First-principles data

When a palladium dopant on a gold site (PdAu) in rhombohedral CoAuSn₆ (R-3) (site fraction 1/4) is calculated with r2SCAN+SOC, the average DOS within approximately ±0.4 eV of the Fermi level is 0.516 states/eV per atom. When a neutral Ru vacancy in CaRuGa2 (R-3m) (32-atom cell) is calculated with HSE06, the average DOS within approximately ±0.4 eV of the Fermi level is 0.369 states/eV per atom. When orthorhombic Sr₂Rh₅Zn₅ (Pmmm) is calculated with SOGGA, the average DOS within approximately ±0.4 eV of the Fermi level is 0.657 states/eV per atom. We ran GGA-PBEsol on Ta2Ti3NbW8Cr2 (Pm) and found that its average DOS within approximately ±0.4 eV of the Fermi level is 0.968 states/eV per atom, its frequency of the highest optical mode at Γ in the computed cell is 285.3 cm^-1 and its ΔH_mix relative to TaNb₂W₄Cr (R-3m) and TaTi₂W₄Cr (R-3m) is -1.565 meV per atom.